| Crystal | Symmetry | Functional | Result |
|---|---|---|---|
| Tl2SrO2 | R-3m, no. 166 | r2SCAN+rVV10 | effective mass of holes in the a–b plane 1.1 m₀; hole mass parallel to the c-axis 0.61 m₀ |
| SrCr(AsO4)2 | C2/m | r2SCAN+U | valence-band hole effective mass at an angle of 15° to the reciprocal axis a* 3.4 m₀; hole effective mass along the b axis 6.2 m₀; hole effective mass at 15° from the c axis 9.2 m₀ |
| MnSe | P4/nmm, no. 129 | r2SCAN+rVV10 | effective mass of holes in the a–b plane 1.1 m₀; hole mass parallel to the c-axis 0.67 m₀ |
| Mg2V2O7 | P-1, no. 2 | r²SCAN | mh* (16° from a) 6.2 m₀; hole eff. mass (30° from ab-plane normal) 7.3 m₀; mh* (13° from b*) 13 m₀ |
| AgScV2O7 | C2, no. 5 | r²SCAN | hole effective mass along a direction 23° from [101] 1.9 m₀; hole effective mass along the b axis 4.1 m₀; m*h (∥ [10−1]) 5.3 m₀ |
| FePa2S6 | P2_1/c, no. 14 | r²SCAN | hole eff. mass (5° from ab-plane normal) 0.71 m₀; mh* (5° from a) 2.0 m₀; hole effective mass along the b axis 3.6 m₀ |
| Li6NICl2 | C2/m | r²SCAN | a-axis hole effective mass 1.3 m₀; hole effective mass along the b axis 5.3 m₀; out-of-plane hole effective mass (⊥ ab) 41 m₀ |
| Co(VO)2(PO4)2 | P2_1/c, no. 14 | r2SCAN+U | hole effective mass along the b axis 37 m₀ |